Calculated properties

Calculations on a Cl atom (in ClMoO2; bonded to Mo) of reacted MoO2Cl2 (split into ClMoO2 (on Ga and O) and Cl (on Zn)) on bare a-InGaZnO4 surface (0.86 nm⁻² coverage) with r²SCAN ΔSCF on r²SCAN+rVV10 geometries (remark: not checked against measurements; one small patch, and a learned potential made the glass; other products may be lower) yield a core-level Cl 2p3/2 binding-energy shift (relative to Cl bonded to Mo in gaseous MoO2Cl2) of -0.52 eV, an initial-state part of the Cl 2p3/2 shift (relative to Cl bonded to Mo in gaseous MoO2Cl2) of 0.74 eV and a final-state (screening) part of the Cl 2p3/2 shift (relative to Cl bonded to Mo in gaseous MoO2Cl2) of -1.26 eV.
With PBEsol ΔSCF on r²SCAN+rVV10 geometries, we obtain for a Cl atom (in Cl3Ti; bonded to Ti, and to Ni of the surface) of reacted TiCl4 (split into Cl3Ti (on Ni and Si) and Cl (on Si)) on bare (010) surface of NiSi (space group Pnma, b < a and b < c) (0.89 nm⁻² coverage) (remark: not checked against measurements; the thin slab distorts; the surface is metastable, as it has a lower form; other products may be lower) a core-level Cl 2p3/2 binding-energy shift (relative to Cl bonded to Ti in gaseous TiCl4, after adding the adsorbate-free surface's work function) of -2.78 eV.